First-principles data

Na2PdO2 (Immm), F on O's site
functional: HSE06
(+/0) thermodynamic transition level above the valence band edge: 1.66 eV
(+/0) thermodynamic transition level below the conduction band edge: 1.45 eV
(0/−) thermodynamic transition level above the valence band edge: 2.31 eV
(0/−) thermodynamic transition level below the conduction band edge: 0.80 eV

tetragonal BiOCl (P4/nmm, no. 129), point defect Sn_Bi, growth conditions giving the lowest defect formation energy
functional: r2SCAN+rVV10 with HSE06 band edges
formation energy E_f of the defect with charge +1 for a Fermi level at the top of the valence band: -0.91 eV
formation energy E_f of the defect with charge 0 for a Fermi level at the top of the valence band: 1.10 eV
formation energy E_f of the defect with charge -1 for a Fermi level at the top of the valence band: 3.13 eV